DFT results

| crystal | symmetry | method | result |
|---|---|---|---|
| W4Ru5Ag | C2/m | PBEsol | N(E) within ~0.2 eV of EF 0.629 states/eV per atom; polycrystalline shear modulus in the Voigt-Reuss-Hill approximation 142.0 GPa; E_Hill 367.9 GPa; isotropic Poisson ratio (VRH) 0.296; longitudinal sound speed in the polycrystalline material 5.638 km s⁻¹; transverse sound velocity vt of the polycrystalline aggregate 3.036 km s⁻¹ |
| rhombohedral ordered LuTe0.5S0.5 | R-3m, #166 | r2SCAN | B0 85 GPa |